With LAK on r2SCAN geometries, we obtain for an In atom (bonded to 5 O at 2.10 to 2.28 Å) in a-InGaZnO (In:Ga:Zn = 2:1:2) (defect-free quenched configuration #2) (remark: such values missed their lab check, which had only other elements; a learned potential made the glass) a QCC C_Q for In-115 of -172 MHz.

With DFT-r2SCAN, we obtain for an In atom (bonded to 6 O; 3.96 Å from the defect) at interstitial H (charge -1; as H on metal; nearest metals Ga at 1.8 Å, In at 1.9 Å, In at 2.7 Å, Ga at 2.9 Å and Ga at 3.4 Å) in non-crystalline In-Ga oxide of metal composition In:Ga = 1:2 (remark: such values missed their lab check, which had only other elements; a learned potential made the glass; usually not the lowest form at this charge; the sign means little, as η is near 1) a QCC C_Q for In-115 of 190 MHz and a quadrupole asymmetry parameter η of 0.98.

With HSE06 on r2SCAN geometries, we obtain for an In atom (neighbours O at 2.04, 2.07, 2.08 and 2.10 Å; nearest metal Ga at 3.14 Å; 2.22 Å from the defect) at an O vacancy (charge +2; the missing O was bonded to 2 In and 1 Ga; nearest metals In at 2.2 Å, In at 2.4 Å, Ga at 2.8 Å, Ga at 3.1 Å and Ga at 3.4 Å) in non-crystalline In-Ga oxide of metal composition In:Ga = 1:1 (remark: such values missed their lab check, which had only other elements; a learned potential made the glass; includes a lasting rearrangement of the glass) a QCC C_Q for In-115 of 414 MHz and a quadrupole asymmetry parameter η of 0.12.

With LAK on r2SCAN geometries, we obtain for an In atom (bonded to 6 O at 2.13 to 2.30 Å) in a-InGaZnO (In:Ga:Zn = 4:1:1) (defect-free quenched configuration #2) (remark: such values missed their lab check, which had only other elements; a learned potential made the glass) a QCC C_Q for In-115 of 158 MHz.